Computed values

At the r2SCAN meta-GGA level, the V-W-Rh compound VWRh2 (P4/mmm) shows a NN V–Rh separation of 2.70 Å and a NN W–Rh separation of 2.70 Å. According to r²SCAN+rVV10, Gd2H2Br3Cl (P3m1) has a NN Gd–H separation of 2.22 Å, a NN Gd–Cl separation of 2.81 Å, a NN H–Br separation of 2.93 Å and a NN Gd–Br separation of 2.94 Å. At the r2SCAN meta-GGA level, the yttrium silver copper fluoride YAg2CuF8 (P-1) shows a NN Cu–F separation of 1.87 Å, a NN Y–F separation of 2.21 Å and a NN Ag–F separation of 2.23 Å. At the r2SCAN meta-GGA level, the Rh-Ir compound Rh5Ir3 (Pmm2) shows a nearest-neighbour spacing d(Ir–Ir) of 2.69 Å, a NN Rh–Ir separation of 2.69 Å and a nearest-neighbour spacing d(Rh–Rh) of 2.69 Å. According to r2SCAN meta-GGA, the Nb-V-W-Mo compound NbVWMo (F-43m) has a NN Nb–Mo separation of 2.73 Å, a NN Nb–V separation of 2.73 Å and a NN V–W separation of 2.73 Å. At the r2SCAN meta-GGA level, Ti3ZrC2Se2 (P3m1) shows a NN Ti–C separation of 2.19 Å, a NN Zr–C separation of 2.30 Å and a NN Ti–Se separation of 2.63 Å. According to r2SCAN meta-GGA, SrY(BO3)2 (C2/c) has a NN B–O separation of 1.36 Å, a NN Y–O separation of 2.25 Å and a NN Sr–O separation of 2.53 Å. At the r2SCAN meta-GGA level, the Nb-Fe-Ni compound Nb3Fe8Ni (R3m) shows a nearest-neighbour spacing d(Fe–Fe) of 2.38 Å, a NN Nb–Fe separation of 2.74 Å and a NN Fe–Ni separation of 2.79 Å. At the r2SCAN meta-GGA level, the palladium platinum germanide PdPtGe2 (P21/m) shows a NN Pd–Ge separation of 2.49 Å and a NN Pt–Ge separation of 2.49 Å. According to r2SCAN meta-GGA, La2Pt2Ag3 (C2/m) has a nearest-neighbour spacing d(Pt–Pt) of 2.76 Å, a nearest-neighbour spacing d(Ag–Ag) of 2.81 Å, a NN Pt–Ag separation of 2.83 Å and a NN La–Pt separation of 2.89 Å. According to r2SCAN meta-GGA, the lanthanum palladium tin antimonide La2Pd4SnSb3 (P-4m2) has a NN Pd–Sb separation of 2.60 Å, a NN Pd–Sn separation of 2.69 Å and a NN La–Pd separation of 3.46 Å. According to r²SCAN+rVV10, PbKAsCl6 (P312) has a NN As–Cl separation of 2.51 Å, a NN Pb–Cl separation of 2.88 Å and a NN K–Cl separation of 3.09 Å. At the r²SCAN+rVV10 level, Ra4SbBr4 (C2/m) shows a NN Ra–Br separation of 3.39 Å and a NN Ra–Sb separation of 3.44 Å. According to r2SCAN meta-GGA, the calcium iron gold nitride Ca2FeAuN (P4/mmm) has a NN Fe–N separation of 1.83 Å, a NN Ca–N separation of 2.51 Å and a NN Ca–Au separation of 3.11 Å. According to r2SCAN meta-GGA, α-ScO2H (Pnma) has a NN O–H separation of 0.98 Å and a NN Sc–O separation of 2.05 Å. According to r2SCAN meta-GGA, the rubidium thallium oxide Rb3Tl2O4 (C2/c) has a NN Tl–O separation of 2.22 Å and a NN Rb–O separation of 2.84 Å. According to r2SCAN meta-GGA, the Sc-Hf-Ir compound ScHf2Ir3 (P4/mmm) has a NN Hf–Ir separation of 2.79 Å and a NN Sc–Ir separation of 2.83 Å. According to r²SCAN+rVV10, the sodium cerium tin sulfide Na3Ce3SnS8 (R-3m) has a NN Sn–S separation of 2.64 Å, a NN Ce–S separation of 2.82 Å and a NN Na–S separation of 2.90 Å. At the r²SCAN+rVV10 level, Tl4OTe (P21/m) shows a NN Tl–O separation of 2.28 Å and a NN Tl–Te separation of 3.14 Å. According to r²SCAN+U, CrS2O8 (R3) has a NN S–O separation of 1.42 Å and a NN Cr–O separation of 1.90 Å. According to r²SCAN+rVV10, the indium aluminum antimonide InAl4Sb5 (Imm2) has a NN Al–Sb separation of 2.66 Å and a NN In–Sb separation of 2.79 Å. According to r²SCAN+rVV10, the cesium holmium erbium telluride Cs3HoEr2Te6 (C2/m) has a NN Er–Te separation of 3.07 Å, a NN Ho–Te separation of 3.08 Å and a NN Cs–Te separation of 3.76 Å. At the r2SCAN meta-GGA level, PuCsSbO6 (Imma) shows a NN Sb–O separation of 1.96 Å, a NN Pu–O separation of 2.04 Å and a NN Cs–O separation of 3.23 Å. At the r²SCAN+U level, Cs2Fe2O9P2 (P-1) shows a NN P–O separation of 1.49 Å, a NN Fe–O separation of 1.79 Å and a NN Cs–O separation of 3.00 Å.